First-principles data

Task: estimate the r²SCAN result for CoRu7 (space group P-6m2).
Answer: hyperbolic bandwidth 0.00 eV, CIE 1976 a,b chroma 1, CIELAB lightness 87.9, a* -1, colour coordinate b* -1 and minimum plasma energy over polarizations 4.59 eV

Task: estimate the r²SCAN result for Dy$_2$Ni$_2$Sn (space group P4/mbm, No. 127).
Answer: hyperbolic bandwidth 0.00 eV, CIE 1976 a,b chroma 3, CIELAB lightness 78, a* 3, colour coordinate b* 1 and minimum plasma energy over polarizations 3.33 eV

Task: estimate the r²SCAN result for Sc$_3$SbSe$_2$ (space group C2/c, No. 15).
Answer: hyperbolic bandwidth 0.00 eV, CIE 1976 a,b chroma 4, CIELAB lightness 61, a* -2, colour coordinate b* -4 and minimum plasma energy over polarizations 3.30 eV

Task: estimate the r²SCAN result for B31 NiSi.
Answer: hyperbolic bandwidth 0.00 eV, CIE 1976 a,b chroma 5, CIELAB lightness 77, a* -4, colour coordinate b* 4 and minimum plasma energy over polarizations 4.95 eV

Task: estimate the r²SCAN result for Cd1 Cu4 Er1 (space group F-43m, no. 216).
Answer: hyperbolic bandwidth 0.00 eV, CIE 1976 a,b chroma 11, CIELAB lightness 85, a* 0.00, colour coordinate b* 11 and minimum plasma energy over polarizations 4.80 eV

Q: What does r2SCAN+rVV10 give for Cu$_2$AsS$_4$ (space group I-42m, No. 121)?
A: The hyperbolic bandwidth is 0.00 eV, the CIE 1976 a,b chroma is 13, the CIELAB lightness is 52, the a* is 12, the colour coordinate b* is -6 and the minimum plasma energy over polarizations is 2.44 eV.

Task: estimate the r²SCAN result for Y$_2$B$_3$C$_2$ (space group Cmmm, No. 65).
Answer: hyperbolic bandwidth 0.00 eV, CIE 1976 a,b chroma 7, CIELAB lightness 63, a* 6, colour coordinate b* 4 and minimum plasma energy over polarizations 4.14 eV

Q: What does r2SCAN+rVV10 give for Nb$_2$Mo (space group I4/mmm, No. 139)?
A: The hyperbolic bandwidth is 0.00 eV, the CIE 1976 a,b chroma is 3, the CIELAB lightness is 81, the a* is 2, the colour coordinate b* is -2 and the minimum plasma energy over polarizations is 6.67 eV.

Task: estimate the r²SCAN result for Fe$_7$Co$_2$ (space group P-3m1, No. 164).
Answer: hyperbolic bandwidth 0.00 eV, CIE 1976 a,b chroma 4, CIELAB lightness 79, a* -1, colour coordinate b* 4 and minimum plasma energy over polarizations 5.90 eV

Task: estimate the r²SCAN result for Au$_6$Hg$_5$ (space group P6$_3$/mcm, No. 193).
Answer: hyperbolic bandwidth 0.00 eV, CIE 1976 a,b chroma 3.8, CIELAB lightness 90, a* 1, colour coordinate b* 4 and minimum plasma energy over polarizations 4.43 eV

Q: What does r²SCAN give for η-carbide W$_4$Co$_2$C?
A: The hyperbolic bandwidth is 0.00 eV, the CIE 1976 a,b chroma is 2, the CIELAB lightness is 78.9, the a* is 0.00, the colour coordinate b* is 2 and the minimum plasma energy over polarizations is 2.86 eV.

Task: estimate the r²SCAN result for PrAlSi (space group I4$_1$md, No. 109).
Answer: hyperbolic bandwidth 0.00 eV, CIE 1976 a,b chroma 8, CIELAB lightness 77, a* -1, colour coordinate b* 7 and solar-weighted absorptance of a planar surface 46 %